{"formula": "WTiB2", "sg": "#38", "case": "neutral Ti on the W site, 28 atoms per supercell, pure elements as reference", "xc": "r²SCAN", "E_form [eV]": -0.73}
{"formula": "CaZnGe", "sg": "P31m", "case": "neutral Zn vacancy, 27-atom cell, from the pure elements", "xc": "HSE", "remark": "doubtful: it includes the strain energy of another functional's geometry", "E_form [eV]": 1.43}
{"formula": "MnV5Si2", "sg": "#115", "case": "neutral vanadium on the Mn site, 32 atoms per supercell, pure elements as reference", "xc": "HSE", "remark": "doubtful: it includes the strain energy of another functional's geometry", "E_form [eV]": -1.30}
{"formula": "MoNb6TaC4", "sg": "#156", "case": "neutral N interstitial, 48 atoms per supercell, pure elements as reference", "xc": "GGA-PBEsol", "E_form [eV]": -2.70}